Li3Zr2TiRh3Sn2Ge in I-4m2 / r2SCAN+rVV10 / mass per unit volume 7.74 g/cm^3 / energy relative to competing phases 3 meV/atom / cohesive energy 4.98 eV atom⁻¹
HfAl3C3 in P63/mmc / r2SCAN, for the best-conducting or the mean polarisation / photon energy at which the interband ε_2 reaches 1 for the best-conducting or the mean polarization 2.23 eV / lowest plasmon energy ħω_p (highest-conductivity or averaged polarization) 1.80 eV
Rb2(OH)I in P4mm / r2SCAN+rVV10 / mass per unit volume 3.42 g/cm^3 / energy relative to competing phases 46 meV/atom / cohesive energy 3.17 eV atom⁻¹
LiGe3N4 in Pca2_1, #29 / r2SCAN+rVV10 / bulk modulus B_0 131 GPa
Li3BaYMg2Sb4 in P2_1/m, #11 / DFT-r2SCAN / mass per unit volume 4.43 g/cm^3 / cohesive energy 3.17 eV atom⁻¹
Hf2CO2 in P-3m1, #164, carriers: both / a model fitted to full electron-phonon transport (PBEsol, on bands fitted to HSE06's) / optimal orientation-averaged n-type S²σ from a model fitted to full e-ph matrix elements 27 μW/(cm K²)
Ba4InO in Cmcm, #63 / optB86b-vdW (remark: the magnetic order is undecided) / total magnetic moment per atom 0.18 μ_B/atom
CsTlCu2Ge2Se6 (210) surface in P4cc, #103 / DFT-r2SCAN (remark: perhaps lowered by a distortion) / specific surface energy 0.19 J/m²
ScWMoB6 in Pbam, #55 / r2SCAN, with independent particles / extinction coefficient k of the film at 193 nm 1.99 / 193 nm refractive index (RI) of the film 2.22 / thickness giving an optical density (OD) of 3 at a wavelength of 193 nm 52 nm
CaLaNd2Te4 in P4/mmm, #123 / r2SCAN, for the best-conducting or the mean polarisation (remark: above a zero of ε1 at 1.93 eV that is too damped to count) / lowest plasmon energy ħω_p (highest-conductivity or averaged polarization) 14.91 eV
Cu2SiTe3 in Cc / DFT-r2SCAN / bulk modulus B_0 58 GPa
Li4Au2Te3 in P-3m1 / r2SCAN+D4 with the gap of HSE06, with independent particles / extinction coefficient k of the film at 248 nm 1.42 / 248 nm refractive index (RI) of the film 2.91